{"formula": "surface reaction CO2* → CO* + O* on NiSi (111), Ni/Si-terminated, carrying 8.6 CO per nm² beforehand", "case": "surface cell area 1.16 nm²", "xc": "RPBE//rev-vdW-DF2", "energy of the transition state less that on the clean surface, both relative to the gas [eV]": 0.74}
{"formula": "reaction MoO2(acac)2* → MoO2(CH3C(O)CC(CH3)O)(acac)* + H* on Mo(110) precovered with 9.1 NH per nm²", "case": "1.75 nm² cell, acac: acetylacetonate", "xc": "rev-vdW-DF2", "remark": "this method missed its lab check on clean surfaces' barriers; the layer has a lower arrangement that the search missed; the layer rearranges into a higher form than its reference, and a lower one may exist", "energy of the transition state less that on the clean surface, both relative to the gas [eV]": 1.36}
{"formula": "H2O* → OH* + H* on Ru(0001) at a p-cymene precoverage of 0.6 nm⁻²", "case": "1.59 nm² cell, cymene: p-cymene", "xc": "r²SCAN+rVV10//rev-vdW-DF2", "remark": "the same calculation in rev-vdW-DF2 missed its lab check on clean surfaces' barriers; the clean surface's cell may differ in width", "energy of the transition state less that on the clean surface, both relative to the gas [eV]": -0.13}
{"formula": "reaction Rh(acac)(cod)* → Rh(cod)* + acac* on Rh(211) precovered with 1.1 acac per nm²", "case": "1.78 nm² cell, acac: acetylacetonate, cod: 1,5-cyclooctadiene", "xc": "RPBE//rev-vdW-DF2", "remark": "the barrier may be far too high, as the path may not begin at the reactant's lowest pose; the clean surface was searched harder than the layer", "energy of the transition state less that on the clean surface, both relative to the gas [eV]": 1.65}
{"formula": "formation of Al(CH3)2* and H* from AlH(CH3)2* on the Al/Sc-terminated Al3Sc(111) slab with Br preadsorbed at an areal density of 8.6 nm⁻²", "case": "surface cell area 1.16 nm²", "xc": "rev-vdW-DF2", "remark": "this method missed its lab check on clean surfaces' barriers; the saddle has no imaginary mode on a rigid slab; it binds differently on the clean surface", "energy of the transition state less that on the clean surface, both relative to the gas [eV]": 0.82}
{"formula": "reaction Ti(CH3)2Cp2* → Ti(cyclo[CCHCHCHCH])(CH3)2(Cp)* + H* on Si-terminated C54-TiSi2(111) precovered with 5.5 I per nm²", "case": "surface cell area 1.82 nm²", "xc": "r²SCAN+rVV10//rev-vdW-DF2", "remark": "the same calculation in rev-vdW-DF2 missed its lab check on clean surfaces' barriers; the surface itself rearranges; the layer rearranges into a higher form than its reference, and a lower one may exist; the clean surface was searched harder than the layer", "energy of the transition state less that on the clean surface, both relative to the gas [eV]": 0.37}
{"formula": "the reaction SiH3N(CH3)2* → N(CH3)2* + SiH3* on Si-terminated Mo3Si(110) precovered with 5.9 I per nm²", "case": "1.35 nm² cell", "xc": "optB88-vdW//rev-vdW-DF2", "remark": "the same calculation in rev-vdW-DF2 missed its lab check on clean surfaces' barriers; the layer rearranges into a higher form than its reference, and a lower one may exist; it binds differently on the clean surface", "energy of the transition state less that on the clean surface, both relative to the gas [eV]": 2.49}
{"formula": "reaction Ir(C2H4)2(acac)* → Ir(C2H4)2* + acac* on Ir(211) precovered with 7.7 CO per nm²", "case": "1.82 nm² cell, acac: acetylacetonate", "xc": "RPBE//rev-vdW-DF2", "remark": "the barrier may be too high, as the path starts above the reactants' lowest state; DFT didn't follow the whole path; it binds differently on the clean surface", "energy of the transition state less that on the clean surface, both relative to the gas [eV]": 4.51}
{"formula": "elementary step SiH3Cl* → SiH2Cl* + H* on the Si-precovered (15.8 per nm²) Si-terminated PtSi(011) surface, axes b < a < c", "case": "surface cell area 1.58 nm²", "xc": "r²SCAN+rVV10//rev-vdW-DF2", "remark": "the same calculation in rev-vdW-DF2 missed its lab check on clean surfaces' barriers; the search may have missed a lower arrangement of the layer; the clean surface was searched harder than the layer", "energy of the transition state less that on the clean surface, both relative to the gas [eV]": 0.27}
{"formula": "reaction Cu(P(CH3)3)(Cp)* → Cu(P(CH3)3)* + (Cp)* on Al-terminated θ-CuAl2(001) precovered with 3.3 (Cp) per nm²", "case": "surface cell area 1.83 nm²", "xc": "r²SCAN+rVV10//rev-vdW-DF2", "remark": "the same calculation in rev-vdW-DF2 missed its lab check on clean surfaces' barriers; the barrier may be far too high, as the path may not begin at the reactant's lowest pose; the surface itself rearranges; the layer rearranges into a higher form than its reference, and a lower one may exist; the search may have missed a lower arrangement of the layer; it binds differently on the clean surface", "energy of the transition state less that on the clean surface, both relative to the gas [eV]": 1.32}
{"formula": "the reaction SiH3N(CH3)2* → N(CH3)2* + SiH3* on Si-terminated IrSi(011) (axes b < a < c) precovered with 7.6 Si per nm²", "case": "1.57 nm² cell", "xc": "rev-vdW-DF2", "remark": "this method missed its lab check on clean surfaces' barriers; the clean surface's value is doubtful", "energy of the transition state less that on the clean surface, both relative to the gas [eV]": 0.68}
{"formula": "fragmentation of surface-bound Ni(CH2CHCH2)2 into surface-bound Ni(CH2CHCH2) and CH2CHCH2 on NiAl(110) with Al/Ni termination and a pre-existing Ni adlayer of 22.4 atoms nm⁻²", "case": "surface cell area 0.94 nm²", "xc": "rev-vdW-DF2", "remark": "this method missed its lab check on clean surfaces' barriers; the barrier may be too high, as the path starts above the reactants' lowest state; the saddle has no imaginary mode on a rigid slab; the surface itself rearranges; the layer rearranges into a higher form than its reference, and a lower one may exist; the saddle is mainly another motion than the bond's breaking; it binds differently on the clean surface", "energy of the transition state less that on the clean surface, both relative to the gas [eV]": -2.12}
{"formula": "reaction Al(CH3)2Cl* → Al(CH3)Cl* + CH3* on Al-terminated RuAl(100) precovered with 2.5 (EtCp) per nm²", "case": "surface cell area 1.61 nm²", "xc": "optB88-vdW//rev-vdW-DF2", "remark": "the same calculation in rev-vdW-DF2 missed its lab check on clean surfaces' barriers; the barrier may be too high, as the path starts above the reactants' lowest state; the saddle has no imaginary mode on a rigid slab; the layer rearranges into a higher form than its reference, and a lower one may exist; the search may have missed a lower arrangement of the layer; the clean surface's cell may differ in width", "energy of the transition state less that on the clean surface, both relative to the gas [eV]": 0.93}
{"formula": "dissociation of adsorbed SiH3N(CH3)2 into adsorbed N(CH3)2 and SiH3 on Si-terminated NbSi2(10-12) with 9.1 preadsorbed Cl atoms per nm²", "case": "surface cell area 1.53 nm²", "xc": "r²SCAN+rVV10//rev-vdW-DF2", "remark": "the same calculation in rev-vdW-DF2 missed its lab check on clean surfaces' barriers; the layer has a lower arrangement that the search missed; the surface itself rearranges; the layer rearranges into a higher form than its reference, and a lower one may exist; the search may have missed a lower arrangement of the layer; may include a further rebuilding of the surface; it binds differently on the clean surface", "energy of the transition state less that on the clean surface, both relative to the gas [eV]": 2.32}
{"formula": "reaction Co(iPr-amd)2* + H* → Co(iPr-amd)* + HiPr-amd* on Co/Si-terminated CoSi(100) precovered with 10.2 H per nm²", "case": "1.56 nm² cell, HiPr-amd: N,N'-diisopropylacetamidine, iPr-amd: N,N'-diisopropylacetamidinate", "xc": "RPBE//rev-vdW-DF2", "remark": "the barrier may be far too high, as the path may not begin at the reactant's lowest pose; close to its periodic image, so may depend on the cell's size; the clean surface was searched harder than the layer; the clean surface's cell may differ in width; it binds differently on the clean surface", "energy of the transition state less that on the clean surface, both relative to the gas [eV]": 3.05}
{"formula": "reaction Si2H6* + Cl* → SiH3SiH2* + HCl* on Ru/Si-terminated CsCl-type RuSi(110) precovered with 7.2 Cl per nm²", "case": "surface cell area 0.97 nm²", "xc": "r²SCAN+rVV10//rev-vdW-DF2", "remark": "the same calculation in rev-vdW-DF2 missed its lab check on clean surfaces' barriers; the barrier may be far too high, as the path may not begin at the reactant's lowest pose; the layer rearranges into a higher form than its reference, and a lower one may exist; it binds differently on the clean surface", "energy of the transition state less that on the clean surface, both relative to the gas [eV]": 2.35}